Calculated properties

MS-PBEl predicts that intermetallic Sc2MoAl5 (I4mm, tetragonal) has an average DOS within approximately ±0.2 eV of the Fermi level of 0.441 states/eV per atom. GGA-PBEsol gives intermetallic LuAu4 (I4/mmm, tetragonal) (constrained to the LaAu4 lattice) an average DOS within approximately ±0.2 eV of the Fermi level of 0.428 states/eV per atom. GGA-PBEsol predicts that intermetallic WRu2Ni (I4/mmm, tetragonal) has an average DOS within approximately ±0.2 eV of the Fermi level of 1.058 states/eV per atom, an average Fermi velocity of 3.952 10⁵ m/s, a Voigt–Reuss–Hill shear modulus of 136.1 GPa, a VRH Young's modulus of 356.3 GPa, an elastic tensor component C11 of 441.2 GPa and an elastic tensor component C12 of 213.7 GPa. LAK gives TaSi3C4 (R3m, rhombohedral) an average DOS within approximately ±0.2 eV of the Fermi level of 0.296 states/eV per atom.